DFT results

BaGe2S6Sr [P-6m2]
functional: MACE-MPA-0 (machine-learned potential)
V/N: 23.7 Å^3/atom